Computed values

At the r²SCAN+rVV10 level, wurtzite AlN with Ca on 8.33% of the cation sites and Hf on 8.33% of the cation sites ((0001) film at -2% biaxial strain, one quasi-random Al40Ca4Hf4N48 cell, single domain) (remark: not checked against measurements) shows a piezoelectric modulus e$_{33}$ of 1.27 C/m², a piezoelectric modulus e$_{31}$ of -0.72 C/m², a piezoelectric modulus e$_{15}$ of -0.51 C/m² and an e$_{31}$,f of -1.18 C/m².